First-principles data

We ran SOGGA on the (0001) surface of Ag-Cu compound AgCu8 (R-3) (6.3 Å thick) and found that its work function is 4.80 eV. When a (001)-oriented film of Sc3GeS2 (t_film ≈ 11 Å, surface ∥ parent {110}_cubic, outermost Sc → Y) is calculated with TM, the work function is 2.41 eV. When the (001) surface of Ti2Rh (I4/mmm) (14.5 Å film) is calculated with r2SCAN meta-GGA, the work function is 4.19 eV. When the (11-20) surface of InGeGaTe3 (P3m1) (8.4 Å thick) is calculated with DFT (PBEsol), the work function is 4.51 eV. When the (10-10) surface of MgIn6Sn2 (P-3m1) (9.0 Å film) is calculated with DFT (PBEsol), the work function is 4.02 eV. We ran HSE06 hybrid DFT on the (100) surface of PbTe3 (P4/nmm) (8.9 Å film) and found that its work function is 4.59 eV. We ran OFR2 on a (001)-oriented film of Ir-Rh compound IrRh2 (slab thickness of about 11 Å) and found that its work function is 5.33 eV. When the (100) surface of Rh-Pd compound RhPd3 (I4/mmm) (3.9 Å thick) is calculated with HSE12s (remark: doubtful), the work function is 4.75 eV. When the (10-11) surface of Co5Ge3 (P63/mcm) (3.7 Å film) is calculated with r2SCAN meta-GGA, the work function is 4.64 eV. When the (101) surface of MoPt3Cu2 (P4/mmm) (10.7 Å film) is calculated with r2SCAN+SOC, the work function is 5.05 eV. When the (100) surface of Ca-Au-Ga-Al compound CaAu2GaAl (P4/nmm) (4.3 Å thick) is calculated with rev-vdW-DF2, the work function is 4.02 eV. When the (100) surface of WCrB (tungsten chromium boride) (Pnma) (8.8 Å thick) is calculated with DFT-LDA, the work function is 5.13 eV. When the (100) surface of Y5PtS4 (yttrium platinum sulfide) (I4/mmm) (3.9 Å thick) is calculated with DFT (PBEsol), the work function is 3.15 eV. When the (100) surface of CaRuCuSi2 (calcium ruthenium copper silicide) (I-4m2) (6.0 Å thick) is calculated with r2SCAN+SOC, the work function is 3.99 eV. When the (100) surface of WSi2C3 (I-4m2) (7.8 Å film) is calculated with r2SCAN meta-GGA, the work function is 4.94 eV. We ran r2SCAN meta-GGA on the (0001) surface of D019 trinickel aluminide (8.1 Å thick) (remark: doubtful) and found that its work function is 4.92 eV. We ran HSEsol on the (100) surface of W-Pt-Au compound WPtAu (P4/nmm) (6.9 Å thick) and found that its work function is 4.90 eV. When a (110)-oriented film of Sc2CuS (scandium copper sulfide) (slab thickness of about 10 Å, indexed in the ordered cell, Sc atoms nearest the surface replaced with Al) is calculated with DFT (PBEsol), the work function is 3.86 eV. We ran TM on a (001)-oriented film of Al5Se8 (aluminum selenide) (thickness of about 10 Å, with substitution of the outermost Se by Te) and found that its work function is 5.38 eV. When the (100) surface of Ba-Au-Ga compound BaAu2Ga2 (I4/mmm) (4.5 Å thick) is calculated with WC, the work function is 3.32 eV. When the (100) surface of Hf4AlP (hafnium aluminum phosphide) (I422) (16.3 Å thick) is calculated with DFT-LDA, the work function is 2.99 eV. We ran DFT (PBEsol) on the (010) surface of Sc5ZrN6 (C2/m) (14.3 Å film) and found that its work function is 2.39 eV. When the (001) surface of Ir-Rh compound Ir5Rh4 (I4/mmm) (7.6 Å thick) is calculated with r2SCAN meta-GGA, the work function is 5.43 eV. We ran DFT (PBEsol) on the (001) surface of holmium dodecaboride (Fm-3m) (7.4 Å thick) and found that its work function is 5.19 eV. Measurements on HoB12 (phase not stated) find a work function of 4.43 eV (compact sample, effective value at 1900 K, thermionic emission). We ran vdW-DF3-opt2 on the (010) surface of Sc4CP2 (Pbam) (10.3 Å thick) and found that its work function is 3.21 eV. We ran r2SCAN+D3(BJ) on a sheet of ScIBr (P21/m) (4 layers) and found that its work function is 3.26 eV. We ran DFT (PBEsol) on the (100) surface of SrNi2Si2N (I4/mmm) (3.8 Å thick) and found that its work function is 3.75 eV. When the (100) surface of Mo-Cr compound Mo4Cr3 (I4/mmm) (7.5 Å thick) is calculated with DFT-LDA, the work function is 4.32 eV. When the (010) surface of Ag-Cu-Al compound Ag2Cu7Al3 (Imm2) (11.1 Å thick) is calculated with DFT (PBEsol), the work function is 4.56 eV. When a two-dimensional (2D) nanosheet of Nb2CSe2 (P-3m1) (thickness 1 layer) is calculated with r2SCAN meta-GGA, the work function is 5.21 eV. We ran DFT-LDA on the (10-10) surface of Ti3Co2Au3 (P-62m) (5.9 Å film) and found that its work function is 4.26 eV. When the (110) surface of Y-Ni-Au compound Y5NiAu4 (P4/mmm) (7.5 Å thick) is calculated with DFT (PBEsol), the work function is 3.32 eV.